With r²SCAN, we obtain for the Σ5 (430)/(100)[001] asymmetric tilt grain boundary in fcc Ag a minimum Ag-Ag internuclear distance of 2.67 Å.